Task: estimate the DFT (r2SCAN) result for rhombohedral caesium hexafluoroarsenate (CsAsF6) in R-3.
Answer: magnetization M 0.00 μB per atom

Task: estimate the r2SCAN+rVV10 result for trigonal Pb2GeTeSe2 in P3m1.
Answer: magnetization M 0.00 μB per atom